DFT results

## gas-phase ion-pair formation e⁻ + NiCp2 → NiCp⁺ + Cp⁻ + e⁻
PBE0-D3(BJ)//ωB97X-D3(BJ) results
remark: not checked against measurements
0 K thermochemical threshold energy: 8.51 eV